Simulation summary

Calculations on monoclinic Al24 O48 W1 Y7 in C2 with DFT (r2SCAN) yield a volume of 10.6 Å³ per atom.
Calculations on orthorhombic Al3 La1 Rh2 in Cmcm with DFT (r2SCAN) yield a volume of 18.4 Å³ per atom.
Calculations on TbReB4 in Pbam with DFT (r2SCAN) yield a volume of 10.4 Å³ per atom.
Calculations on monoclinic Bi1 F20 Sb3 in C2 with r²SCAN+rVV10 yield a volume of 13.3 Å³ per atom.
With DFT (r2SCAN), we obtain for tetragonal Fe7 Ni5 in P4/mmm a volume of 11.3 Å³ per atom.
With DFT (r2SCAN), we obtain for tetragonal Ag8 Al8 Cd15 O32 W1 in I-4 a volume of 14.3 Å³ per atom.
Calculations on monoclinic Cu3 S1 Se2 Ta1 Te1 in Cm with HSE06+D3 yield a volume of 21.9 Å³ per atom.
With DFT (r2SCAN), we obtain for MgAu2 in I4/mmm a volume of 17.5 Å³ per atom.
Calculations on monoclinic Bi1 Mg1 O5 V1 in P2<sub>1</sub>/c with r²SCAN+U yield a volume of 13.9 Å³ per atom.
With DFT (r2SCAN), we obtain for tetragonal Ge2 Si1 Sn1 in I-42d a volume of 24.6 Å³ per atom.
With DFT (r2SCAN), we obtain for trigonal Cr1 Mn1 Sb2 in P-3m1 a volume of 21.7 Å³ per atom.
With revTPSS, we obtain for monoclinic Ca1 Pd1 Si1 in P2<sub>1</sub>/c a volume of 19.1 Å³ per atom.